Formula, Symmetry, Case, Method, Remark, Result
Lu4Ru7Ge6, Im-3m, r2SCAN structure, r²SCAN + Boltzmann transport with a constant relaxation time, this method missed its lab check on Hall coefficients for a constant mean free path; the mean Hall coefficient's sign depends on the scattering that is assumed, ordinary weak-field Hall coefficient at 295 K (negative if electron-like) -7.05 ×10⁻¹⁰ m³/C
CaC2-type C2Y, -, r2SCAN-optimized geometry, r²SCAN + Boltzmann transport with a constant mean free path, this method missed its lab check, ordinary weak-field Hall coefficient at 295 K (negative if electron-like) (field along a) -2.76 ×10⁻¹⁰ m³/C; ordinary weak-field Hall coefficient at 295 K (negative if electron-like) (field along c) -2.06 ×10⁻¹⁰ m³/C; ordinary weak-field Hall coefficient at 295 K (negative if electron-like) (averaged over directions) -2.52 ×10⁻¹⁰ m³/C
B3C4Lu4, #2, "r2SCAN-relaxed structure, a < b < c", r²SCAN + spin-orbit coupling + Boltzmann transport with a constant relaxation time, the same calculation in r2SCAN missed its lab check on Hall coefficients for a constant mean free path; the mean Hall coefficient's sign depends on the scattering that is assumed; so anisotropic that a polycrystal's value can lie far from the mean, ordinary weak-field Hall coefficient at 295 K (negative if electron-like) (averaged over directions) -0.594 ×10⁻¹⁰ m³/C
BaIn9Ir2, #191, r2SCAN-optimized geometry, r²SCAN + Boltzmann transport with a constant relaxation time, this method missed its lab check on Hall coefficients for a constant mean free path, ordinary weak-field Hall coefficient at 295 K (negative if electron-like) (field along a) 13.6 ×10⁻¹⁰ m³/C; ordinary weak-field Hall coefficient at 295 K (negative if electron-like) (field along c) 21.0 ×10⁻¹⁰ m³/C; ordinary weak-field Hall coefficient at 295 K (negative if electron-like) (averaged over directions) 16.1 ×10⁻¹⁰ m³/C
Pb2Y, #63, "geometry optimized at the r²SCAN level, axis convention c < a < b", r²SCAN + spin-orbit coupling + Boltzmann transport with a constant relaxation time, the same calculation in r2SCAN missed its lab check on Hall coefficients for a constant mean free path; a component's sign depends on the scattering that is assumed, ordinary weak-field Hall coefficient at 295 K (negative if electron-like) (field along a) -0.900 ×10⁻¹⁰ m³/C; ordinary weak-field Hall coefficient at 295 K (negative if electron-like) (field along b) -0.316 ×10⁻¹⁰ m³/C; ordinary weak-field Hall coefficient at 295 K (negative if electron-like) (field along c) -1.50 ×10⁻¹⁰ m³/C; ordinary weak-field Hall coefficient at 295 K (negative if electron-like) (averaged over directions) -0.905 ×10⁻¹⁰ m³/C
CaIn4Rh, #51, "r2SCAN-relaxed structure, b < c < a", LAK + Boltzmann transport with a constant relaxation time, the same calculation in r2SCAN missed its lab check on Hall coefficients for a constant mean free path, ordinary weak-field Hall coefficient at 295 K (negative if electron-like) (field along a) 7.83 ×10⁻¹⁰ m³/C; ordinary weak-field Hall coefficient at 295 K (negative if electron-like) (field along b) 10.7 ×10⁻¹⁰ m³/C; ordinary weak-field Hall coefficient at 295 K (negative if electron-like) (field along c) 7.70 ×10⁻¹⁰ m³/C; ordinary weak-field Hall coefficient at 295 K (negative if electron-like) (averaged over directions) 8.76 ×10⁻¹⁰ m³/C
BPd4Sr, #62, "r²SCAN geometry, b < a < c setting", r²SCAN + Boltzmann transport with a constant relaxation time, this method missed its lab check on Hall coefficients for a constant mean free path; the mean Hall coefficient's sign depends on the scattering that is assumed; so anisotropic that a polycrystal's value can lie far from the mean, ordinary weak-field Hall coefficient at 295 K (negative if electron-like) (field along a) 4.28 ×10⁻¹⁰ m³/C; ordinary weak-field Hall coefficient at 295 K (negative if electron-like) (field along b) -4.77 ×10⁻¹⁰ m³/C; ordinary weak-field Hall coefficient at 295 K (negative if electron-like) (field along c) -10.1 ×10⁻¹⁰ m³/C; ordinary weak-field Hall coefficient at 295 K (negative if electron-like) (averaged over directions) -3.53 ×10⁻¹⁰ m³/C
Bi2Rh, #14, "r²SCAN geometry, b < a < c setting", r²SCAN + spin-orbit coupling + Boltzmann transport with a constant relaxation time, "the same calculation in r2SCAN missed its lab check on Hall coefficients for a constant mean free path; its Fermi surface is small, so slight doping could change this greatly; so anisotropic that a polycrystal's value can lie far from the mean", ordinary weak-field Hall coefficient at 295 K (negative if electron-like) (averaged over directions) -58.0 ×10⁻¹⁰ m³/C